Simulation summary

r²SCAN predicts that CaAgO2 (space group Cmmm) has a density of 5.66 g/cm³. r2SCAN+rVV10 predicts that BaAg2SiTe2S2 (space group C2) has an energy above hull of 85 meV/atom, a cohesive energy of 3.88 eV/atom, a density of 5.41 g/cm³ and a formation energy with spin-orbit coupling of -0.804 eV/atom. r2SCAN + spin-orbit coupling gives LiGeSbF6 (space group P3) a valence spin splitting of 1 meV and a conduction spin splitting of 280 meV. r2SCAN+U gives cobalt technetium fluoride (CoTcF6) (space group R-3) a volume of 13.1 Å³/atom. r²SCAN gives strontium zirconium palladium antimonide (Sr2ZrPd3Sb4) (space group P-4m2) a wavelength (dip in reflectance) of 460 nm and a reflectance (dip in reflectance) of 38 %. r2SCAN+rVV10 predicts that cesium sodium bismuth chloride (CsNa2BiCl6) (space group R3) has a quadrupole coupling size (Bi) of 56.9 MHz and a highest NQR line (Bi) of 9.48 MHz. r²SCAN gives the Mg-Au-Ga compound Mg2Au5Ga (space group Pbam) a formation energy of -0.39 eV/atom. r²SCAN predicts that the Cs-Au compound Cs4Au3 (space group I-43d) has a plasma frequency of 1.40 eV, a rms Fermi velocity of 1.63 ×10⁵ m/s and a resistivity times mean free path of 44.8 ×10⁻¹⁶ Ω m².